the product complex of the gas-phase ligand exchange Ru(acac)2(CO)2 + Si2H6 → RuH(acac)(CO)2 + CH3C(O)CHC(CH3)OSiH2SiH3, singlet; acac: acetylacetonate / r2SCAN-D4//ωB97X-D3(BJ) (remark: not checked against measurements) / H(298 K) − ΣH(free reactants, 298 K) -17.7 kJ/mol
4H-SiC, sodium incorporated on the carbon sublattice, substitutional site 2b, coordination number 4 with Si ligands, mean bond length at the site 1.88 Å / DD-RSH-CAM (remark: a charge may not be stable) / trap level Et − Ev (0/+) 2.38 eV / trap depth Ec − Et (0/+) 0.96 eV / trap level Et − Ev (−/0) 2.53 eV / trap depth Ec − Et (−/0) 0.81 eV
magnesium- and tin-codoped wurtzite GaN, with 25% and 25% of cation sites occupied, respectively, zero pressure, one Ga24Mg12Sn12N48 SQS, single-domain state / r2SCAN+rVV10 (remark: not checked against measurements) / piezoelectric constant e33 1.22 C/m² / piezoelectric constant e31 -0.53 C/m² / piezoelectric constant e15 -0.36 C/m² / thin-film piezoelectric stress constant e31,f (clamped) -0.92 C/m²
non-crystalline HfO2 with 6.7 surface OH groups per square nanometer, reaction O-H* + HfCp2Cl2 → O-Hf(C5H5)Cl2* + CpH (HfCp2Cl2 = dichlorobis(cyclopentadienyl)hafnium) at a full inhibitor layer of bis(dimethylamino)dimethylsilane (bound by SiMe2(NMe2)2 + H* → SiC4H12N* + C2H7N; 1.7 per nm²), cell footprint 1.19 nm² / r2SCAN+rVV10 (remark: not checked against measurements; from a constrained structure, not a true saddle; one patch of a glass that a learned potential made) / TS energy relative to separated reactants 1.80 eV / activation energy Ea referenced to the adsorbed state 2.46 eV / shift of the transition-state energy by the inhibitor, inhibited less uninhibited surface, each at its best site 2.50 eV
amorphous gallium zinc oxide with an atomic Ga:Zn ratio of 5:1, O atom (bonded to 3 Ga; 3.47 Å from the defect) at interstitial H (charge -1; as a hydroxyl; nearest metals Ga at 2.4 Å, Ga at 2.4 Å, Zn at 2.9 Å, Ga at 2.9 Å and Ga at 3.3 Å) / r2SCAN (remark: not checked against measurements; a learned potential made the glass; metals trap two of the electrons, and in HSE06 such forms are almost never as stable as charge +1; without the cell's charged background, about 0.2 eV higher per unit of positive charge; with the core hole its sign may differ) / ΔEB(O 1s, initial state) with respect to the pristine-film O average -0.01 eV / initial-state chemical shift of the O 1s XPS binding energy from the same atom's defect-free value -0.01 eV
zinc-blende AlAs, lithium interstitial / HSE06 + a hydrogenic model with r2SCAN's band mass (remark: a lower state may be missing; this method missed its lab check) / trap level Et − Ev (0/+) 2.05 eV / trap depth Ec − Et (0/+) 0.04 eV
Si–Si bond rupture in aqueous medium with HF2⁻ as the etching species (silicon represented by the cluster Si(SiH3)2(OH)–SiH3), 1 further explicit water, etchant at 1 mol/L, associative path / ωB97M-V/SMD//B3LYP-D4 (remark: this method missed its lab check; rough, as its top isn't a saddle; with so few waters the separated reactants lie too high, so the etchant seems too reactive) / gas-phase electronic term ΔE‡_gas of the Gibbs energy of activation at 25 °C -81.6 kJ/mol / implicit solvation term in ΔG‡ (25 °C) 100.9 kJ/mol / zero-point energy contribution to the Gibbs free energy of activation at 25 °C 4.6 kJ/mol / thermal enthalpy correction to ΔG‡ (excluding ZPE) at 25 °C -0.7 kJ/mol / activation entropy term −TΔS‡ at 25 °C 50.8 kJ/mol
reaction Ru(CH3)Cp(CO)2* → RuCp(CO)2* + CH3* on Ru(0001) / rev-vdW-DF2 (remark: this method puts whole depositions too far uphill) / energy change of the surface reaction, each species adsorbed on its own -1.25 eV